Calculated properties

vanadium(V) oxide (V2O5) (C2/c) | r²SCAN+rVV10 | net moment: 0.00 μB/atom
Sc3Ti2Si3 (P63/mcm) | r2SCAN (remark: the magnetic order is undecided) | largest atomic moment: 0.66 μB | magnetisation: 0.17 T | size of the spin polarisation at Fermi level: 14 % | lead of parallel spins over the best other order: 0.4 meV per magnetic atom
LiPdSi (Cmcm) | PBE | density: 5.68 g/cm³ | energy above competing phases: -4 meV/atom | cohesive energy: 3.85 eV/atom | states at Fermi level: 0.29 per eV per atom
lithium chlorite (LiClO2) (P4_2/ncm) | r²SCAN+rVV10 | net moment: 0.00 μB/atom
tantalum monohydride (TaH) (P4/nmm) | PBEsol | net moment: 0.00 μB/atom
CaTe3Y2 (C2/m) | r²SCAN+rVV10 | density: 5.61 g/cm³ | energy above competing phases: 33 meV/atom | cohesive energy: 4.73 eV/atom | states at Fermi level: 0.46 per eV per atom
GeSbV (P4/nmm) | r²SCAN, from the Fermi surface | mean plasma frequency: 1.71 eV
Au2KZn3 (P6/mmm) | r2SCAN | volume: 20.3 Å³/atom
CaCd2Sb2 (P-3m1) | AMSET in r²SCAN with spin-orbit coupling | Seebeck coefficient with 10¹⁹ holes per cm³ at 600 K by AMSET: 284 μV/K
Cs2Ag3BH4 (R3m) | r²SCAN+rVV10, from the optical spectrum | plasma energy of the free electrons: 4.20 eV
C8DyLa3 (P4/mmm) | PBEsol | mean linear thermal expansion at 300 K in the full quasi-harmonic approximation by PBEsol: 10.1 10⁻⁶/K | share of the other modes' expansion at 300 K that stiffening modes cancel, by PBEsol: 3 %
GaNaTe2 (I4/mcm) | r²SCAN+rVV10 | static permittivity: 16.1